[DFT-r2SCAN] VMnCo4Si2 (space group R-3m, No. 166): G-modulus = 121 GPa, E = 309 GPa, Poisson's ratio σ = 0.28, density = 7.46 g cm⁻³, incompressibility K = 232 GPa, universal anisotropy index A^U = 0.53
[r2SCAN shifted to the HSE06 gap] KNaTeF6 (space group P312): n(0) = 1.53, clamped-ion dielectric permittivity ε(∞) = 2.33, refractive index at 589 nm = 1.55, long-wavelength birefringence = 0.016, birefringence at 589 nm = 0.013, reciprocal dispersive power = 28